gaseous PCl2(NHtBu)⁺, doublet, cation of: (tert-butylamino)dichlorophosphine by ωB97X-D3(BJ) (remark: the ion is at best metastable) → Hirshfeld spin population on the tert-butylamido ligand 0.27